Simulation summary

r2SCAN ΔSCF on HSE06 geometries predicts that a Si atom (bonded to 3 O at 1.62 to 1.65 Å and 1 N at 1.74 Å; 4.4 Å into the amorphous SiO2 from the interface) in a stack of (001) silicon with a nitrided SiO₂ dielectric (remark: atoms' shifts narrowly missed their lab check; one small model of the interface; the frozen core made Si's shifts 12% too large in test molecules; includes this model's interface dipole) has an EB − ⟨EB⟩ for Si 2p (average taken inside the Si layer) of 4.18 eV.